Q: What does DFT (r2SCAN) give for Rb<sub>5</sub>Hg<sub>3</sub>F<sub>12</sub> in P-62m, hexagonal?
A: The mean Rb Bader volume is 25.0 Å³, the mean Hg Bader volume is 18.7 Å³ and the mean F Bader volume is 16.2 Å³.

Q: What does DFT (r2SCAN) give for BaRh<sub>2</sub>Al<sub>5</sub> in Immm, orthorhombic?
A: The ρλ product along the least favorable axis is 21.5 ×10⁻¹⁶ Ω m².